Calculated properties

Q: What does RPBE on r2SCAN geometries give for a ruthenium-for-molybdenum substitution (Ru_Mo) in MoSi2 (space group No. 139) (chemical potentials bounded by the elemental phases or spontaneous vacancy formation, competing compounds not considered) (remark: not checked against measurements; may not be converged with the cell's size)?
A: The solution energy of Ru under Mo-rich conditions, relative to bulk Ru is 0.53 eV and the solution energy of Ru under Si-rich conditions, relative to bulk Ru is -0.85 eV.

Q: What does B2GP-PLYP-D3(BJ)//ωB97X-D3(BJ) give for the gas-phase dissociative electron attachment e⁻ + InMe(NEt2) → InMe + NEt2⁻ (remark: not checked against measurements)?
A: The thermodynamic threshold (T = 0 K) is 0.41 eV.

Task: estimate the PBE0-D3(BJ) result for gaseous Zr(OMe)4(NH2Me).
Answer: r_min(Zr–O), centre to ligand 1.932 angstrom, longest zirconium-oxygen distance from centre to ligand 1.975 angstrom, d_Zr-N (central atom-ligand bond) 2.450 angstrom, IAO atomic charge at the Zr centre 1.61 e and Bader charge of the central Zr atom 2.65 e

Task: estimate the DD-RSH-CAM result for a manganese-for-tin substitution (Mn_Sn) in rutile SnO2 (remark: less sure for a partly filled d or f shell; the carriers may be the host's own; a charge may not be stable; the host's gap may be too wide; this method missed its lab check).
Answer: double donor level (2+/1+) above E_v 0.89 eV, double donor level (2+/1+) below E_c 3.25 eV, donor level (1+/0) above E_v 1.52 eV and donor level (1+/0) below E_c 2.62 eV

Q: What does ωB97M-V//ωB97X-D3(BJ) give for the reactant complex of the gas-phase reaction Si(CH3)2(N(CH3)2)2 + SiF(OH)(OSiH3)2 → Si(CH3)2(N(CH3)2)(OSiF(OSiH3)2) + HN(CH3)2 (singlet; second reactant: a molecular model of a silanol beside a fluoride; surface modeled: silica) (remark: not checked against measurements)?
A: The relative enthalpy at 298 K (vs. separated reactants) is -50.6 kJ mol⁻¹.

Q: What does PBEsol give for a 4-atom Sn cluster on bare MgO(100) (lowest form found, unreacted with the surface) (remark: the same calculation in r2SCAN+rVV10 missed its lab check; the flat form isn't level)?
A: The per-atom dissociation energy of the supported cluster into isolated adatoms is 1.49 eV, the energy cost of splitting off one atom as an isolated adatom is 2.45 eV and the energy required to break up into separate 2- and 2-atom clusters on the surface is 1.85 eV.

Task: estimate the r2SCAN result for an O atom (bonded to 1 In and 3 Zn; 3.39 Å from the defect) at an O vacancy (charge 0; the missing O was bonded to 4 In; nearest metals In at 1.9 Å, In at 2.1 Å, In at 2.2 Å, In at 2.4 Å and Zn at 3.5 Å) in a-In-Zn-O (cation ratio In:Zn = 1:1) (remark: such values missed their lab check; a learned potential made the glass; it may ionize in a larger cell).
Answer: ¹⁷O quadrupolar coupling constant C_Q -1.07 MHz and electric-field-gradient (EFG) asymmetry η 0.18

Task: estimate the PBEsol + Landauer transport result for S at the Σ7 (321)[-111] symmetric tilt grain boundary in fcc Rh (substituting for Rh, 1.23 solute atoms per nm²) (remark: the same calculation in r2SCAN missed its lab check on pure metals' clean boundaries; may not be converged).
Answer: additional specific resistance due to the solute 0.008 fΩ m², area-specific resistance 0.515 fΩ m², mean electron reflectance 54.2 % and Landauer conductance divided by cross-sectional area 1.052 ×10¹⁵ S/m²

Task: estimate the HSE06 result for W on In's site next to a vacancy of Zn in InGaZnO4 (space group P2/m) (with its cations ordered, in its lowest form at each charge) (remark: the supercell may bias an open shell's anisotropy; not checked against measurements).
Answer: slope of the defect formation energy versus biaxial strain in the (001) plane (tensile positive) for charge state 0 -3 meV/% and formation energy change per unit tensile strain under [100] uniaxial stress, defect charge 0 -46 meV/%

Q: What does ωB97M-V//ωB97X-D3(BJ) give for the gas-phase dissociative ionization e⁻ + tBu → CMe2⁺ + CH3 + 2 e⁻ (parent molecule: tert-butyl radical) (remark: not checked against measurements)?
A: The thermodynamic threshold (T = 0 K) is 11.49 eV.

Task: estimate the r2SCAN+rVV10 on r2SCAN geometries result for Mg_i in amorphous Al3O3N (E_F at midgap) (remark: not checked against measurements; a learned potential made the glass).
Answer: minimum-energy charge state q 2 e

Task: estimate the PBEsol result for an Al monomer at a step with a close-packed edge row on Al(100).
Answer: step-foot site energy referenced to the terrace -0.319 eV

Q: What does r2SCAN+rVV10//rev-vdW-DF2 give for bond scission in MoO(H2O)(NH2)* to give MoO(NH2)* and H2O* on a β-Mo2N(001) slab terminated by Mo and N atoms (remark: the same calculation in rev-vdW-DF2 missed its lab check; the saddle is mainly another motion than the bond's breaking)?
A: The E_TS − E_IS, with the adsorbed reactant as initial state is 0.40 eV.

Q: What does HSE06 on r2SCAN geometries give for an O atom (bonded to 3 Ga; 3.01 Å from the defect) at interstitial H (charge -1; as H on metal; nearest metals Ga at 1.5 Å, Ga at 2.7 Å, In at 2.8 Å, Ga at 3.0 Å and Ga at 3.0 Å) in amorphous In-Ga-Zn-O (In:Ga:Zn = 1:2:1) (remark: such values missed their lab check; a learned potential made the glass; usually not the lowest form at this charge; includes a lasting rearrangement of the glass)?
A: The ¹⁷O quadrupolar coupling constant C_Q is 6.16 MHz.

Q: What does binary-encounter-Bethe (BEB) theory on Hartree-Fock orbitals with an ωB97M-V threshold give for gaseous RuO2H (name: hydridodioxoruthenium) (remark: not checked against measurements; Hartree-Fock's electronic state may differ from DFT's)?
A: The total electron-impact ionization cross section Q_ion(100 eV) is 7.01 Å², the total electron-impact ionization cross section Q_ion(200 eV) is 6.09 Å², the total electron-impact ionization cross section Q_ion(500 eV) is 3.86 Å² and the total electron-impact ionization cross section Q_ion(1000 eV) is 2.41 Å².

Task: estimate the PBE0-D3(BJ)//ωB97X-D3(BJ) result for the gas-phase dissociation SiCl2(PMe3) → SiCl(PMe3) + Cl (remark: not checked against measurements).
Answer: dissociation energy at 0 K 4.17 eV